Computed values

HSE06 predicts that a (010)-cut slab of V4Ni2P3 (~10 Å thick ({10-10} of the parent hexagonal lattice), outermost V replaced by Ta) has a WF of 3.9 eV.

revTPSS gives a Fe substitutional on Cr (FeCr) (site 2 of 4) in Ta3Cr8Ga (P3m1) (sublattice concentration 1/24) an electronic DOS in a window of about ±0.4 eV centered on the Fermi energy of 0.823 states/eV per atom.

r2SCAN+D3(BJ) predicts that YPSe4 (P-1) has a theoretical minimum direct band gap of 1.567 eV.

HSE06+D3 gives a 2D sheet of ScSbSeTe2 (C2/m) (1L) an average distance from each atom to its closest neighbor of 2.754 Å, a geometric thickness (center to center of the outermost atoms) of 6.905 Å, a unit-cell edge length a of 4.035 Å and a lattice parameter b of 7.349 Å.

LDA gives ordered Cs0.5Rb1.5LiSb (Pm) (remark: doubtful: it includes the strain energy of another functional's geometry) a formation energy from the elements of -0.5 eV atom⁻¹.

PBEsol gives NbMo3WAl (Cm) a V/N of 16 Å^3/atom.

r2SCAN predicts that a (100)-cut slab of Ag4In5 (thickness ≈ 10 Å) (remark: doubtful) has an electronic DOS in a window of about ±0.2 eV centered on the Fermi energy of 0.362 states/eV per atom.

LDA predicts that a neutral Sb-on-Au antisite (SbAu) (next to 5 Sb and 1 Sn) in Au3SnSb2 (I4/mmm) (30-atom supercell, elemental reference states) (remark: doubtful: it includes the strain energy of another functional's geometry) has an E_f of -0.3 eV.

r2SCAN predicts that a Pb substitutional on Au (PbAu) in NbAu2 (P6/mmm) (sublattice concentration 1/18) has a unit-cell edge length a of 4.675 Å, a cell length c of 2.781 Å, an average distance from the impurity site to the 11 nearest atoms of 2.958 Å and a change in cell volume per atom of 1.952 %.

PET-OMat-S (machine-learned potential) gives SrCaAu4Al2 (C2/m) a formation energy from the elements of -0.7 eV atom⁻¹.

HSE06 gives the (11-20) face of Ti2NAs (R3m) (9.4 Å thick layer) a WF of 4.2 eV.

HSE06 predicts that a neutral Ge-on-Ni antisite (GeNi) in Pd3Ni3Ge2Si (P31m) (27-atom supercell, elemental reference states) (remark: doubtful: it includes the strain energy of another functional's geometry) has an E_f of 2.6 eV.

PBEsol gives Zn substituting for Ta in wolframite InTaO4 (P2/c) (1 in 4) a cell spin magnetic moment of 3 μ_B and a maximum local spin moment of 0.597 μ_B.

r2SCAN+SOC predicts that a neutral vacant S site (VS) (site 2 of 4) in Bi5S7 (C2/m) (36-atom cell, S-rich growth conditions) (remark: doubtful: it includes the strain energy of another functional's geometry) has an E_f of 0.9 eV.

When bulk TiRh3 (Pm-3m) is measured, the band gap is 0 eV (a metal, no gap). HSEsol gives the (111) face of L12 TiRh3 (6.6 Å thick layer) a theoretical energy band gap of 0.0 eV.

r2SCAN gives the (100) face of Nb8Pt (I4/mmm) (9.7 Å thick layer) a specific surface energy of 3.0 J m⁻².